Compound & Case & Functional & Remark & E$_{vac}$ − E$_{CBM}$ [eV] \\
\hline
CdCl2 & sheet, -0.8% biaxial strain in its plane & LAK & - & 3.77 \\
AlN & 2D slab & PBE & - & 2.42 \\
InBi$_2$SbTe$_6$ & 2D slab, in-plane ε$_{xx}$ = ε$_{yy}$ = +1% & optB88-vdW & doubtful & 4.70 \\
SnO & 2D slab & HSE06@PBE & - & 2.65 \\